GaRhSb (F4̄3m, #216), neutral Ga-on-Sb antisite, 24-site supercell, all Δμ = 0 relative to the elemental phases by r2SCAN meta-GGA -> formation energy E_f 0.16 eV
Mn₄NbZr (F4̄3m, #216), neutral Mn-on-Zr antisite, 24-site supercell, all Δμ = 0 relative to the elemental phases by PET-OMat-S (machine-learned potential) -> formation energy E_f 0.91 eV
CdZn7S6Te2 (P3m1), neutral Zn interstitial, 48-atom cell, from the pure elements by vdW-DF2 (remark: doubtful: it includes the strain energy of another functional's geometry) -> formation energy E_f 2.83 eV
Nb2VAu2 (I4/mmm), neutral Nb-on-Au antisite, 25-atom cell, from the pure elements by HSE06 hybrid DFT (remark: doubtful: it includes the strain energy of another functional's geometry) -> formation energy E_f 1.19 eV
P₃SZr₄ (R3̄m, #166), neutral P-on-S antisite, 32-site supercell, all Δμ = 0 relative to the elemental phases by MACE-MPA-0 (machine-learned potential) -> formation energy E_f 0.06 eV
hP16-B₃W, neutral N at an interstitial site, 48-site supercell, μ_B at the B-rich limit by HSE06 hybrid DFT (remark: doubtful: it includes the strain energy of another functional's geometry) -> formation energy E_f 4.75 eV
Nb3In (P4/mmm), neutral In vacancy, 32-atom cell, Nb-rich by GGA-PBEsol -> formation energy E_f 2.57 eV
FeMn₂Ni₇Pt₂ (Cmmm, #65), neutral vacant Mn site, 24-site supercell, all Δμ = 0 relative to the elemental phases by r2SCAN meta-GGA -> formation energy E_f 2.77 eV
Ag₃AlCa₂Ga₄ (P4̄m2, #115), neutral vacant Ag site (8-fold site), 30-site supercell, all Δμ = 0 relative to the elemental phases by r2SCAN+rVV10 -> formation energy E_f 1.25 eV
C₃Hf₄N₃Nb₂ (P2/m, #10), neutral vacant Hf site (site 1 of 2), 24-site supercell, all Δμ = 0 relative to the elemental phases by DFT-LDA (remark: doubtful: it includes the strain energy of another functional's geometry) -> formation energy E_f 6.07 eV
CuPt₅ (Cmmm, #65), neutral vacant Cu site, 36-site supercell, μ_Pt at the Pt-rich limit by r2SCAN meta-GGA -> formation energy E_f 0.60 eV
Ta5GaB2 (Fmmm), neutral Ga-on-Ta antisite (14-fold site), 32-atom cell, from the pure elements by DFT-LDA (remark: doubtful: it includes the strain energy of another functional's geometry) -> formation energy E_f 1.47 eV
Pd₁₂Sr (Immm, #71), neutral vacant Pd site (site 1 of 3), 26-site supercell, μ_Pd at the Pd-rich limit by r2SCAN+D3(BJ) (remark: doubtful: it includes the strain energy of another functional's geometry) -> formation energy E_f 1.46 eV
AsGa₄N₂P (Cm, #8), neutral As self-interstitial, 32-site supercell, all Δμ = 0 relative to the elemental phases by DFT-LDA (remark: doubtful: it includes the strain energy of another functional's geometry) -> formation energy E_f 2.17 eV
Hf₄InTe₈ (R3̄m, #166), neutral vacant Hf site (site 2 of 2), 26-site supercell, all Δμ = 0 relative to the elemental phases by r2SCAN meta-GGA (remark: doubtful) -> formation energy E_f 4.04 eV
AuBiPdSn (P3m1, #156), neutral vacant Pd site, 36-site supercell, all Δμ = 0 relative to the elemental phases by GGA-PBEsol -> formation energy E_f 0.77 eV